First-principles data

r2SCAN+rVV10 gives fcc Cu (100) deposited on orthorhombic CdP₂ (010), fit 3 a d_min (film–substrate) of 2.26 Å and an interface dipole of 0.872 eV.
r2SCAN+rVV10 predicts that P63/mmc Zn(0001) on P21/c La2Si2O7(001) has a d_min (film–substrate) of 2.10 Å and an interface dipole of 1.07 eV.
r2SCAN+rVV10 predicts that P4/nmm ZrS(001) on Fm-3m SrO(100) has a d_min (film–substrate) of 2.86 Å and an interface dipole of 1.43 eV.
r2SCAN+rVV10 gives Pm-3m SrHg(100) on Fm-3m NaCl(100) a d_min (film–substrate) of 3.06 Å and an interface dipole of 1.41 eV.
r2SCAN+rVV10 gives tetragonal CoPt (001) deposited on rhombohedral MgAl₂Se₄ (0001), fit 2 a d_min (film–substrate) of 2.38 Å and an interface dipole of 0.623 eV.
r2SCAN+rVV10 gives Fm-3m Al(111) on P-3c1 Mg4Ta2O9(0001) a d_min (film–substrate) of 1.82 Å and an interface dipole of 0.729 eV.
r2SCAN+rVV10 predicts that C2/m Ti8Se3(001) on P-4m2 Ga2AsP(100) [zincblende (110)] has a d_min (film–substrate) of 2.46 Å and an interface dipole of -0.871 eV.
r2SCAN+rVV10 predicts that orthorhombic CsS (101) deposited on cubic Sc₄C₃ (110) has a d_min (film–substrate) of 2.43 Å.
r2SCAN+rVV10 predicts that tetragonal MoO₂ (100) deposited on tetragonal Sr₄P₂O (001), fit 4 has a d_min (film–substrate) of 2.39 Å and an interface dipole of 2.52 eV.
r2SCAN+rVV10 gives Pm-3m LuMg(100) on I-43d Sc4C3(100), fit 2 a d_min (film–substrate) of 2.33 Å.
r2SCAN+rVV10 gives P63/mmc TaS2(0001) on P63/mmc Al5C3N(0001) a d_min (film–substrate) of 2.48 Å and an interface dipole of 1.76 eV.
r2SCAN+rVV10 predicts that tetragonal Pt₂Si (100) deposited on palmierite-type Ba₃V₂O₈ (0001), fit 4 has a d_min (film–substrate) of 3.05 Å and an interface dipole of 1.39 eV.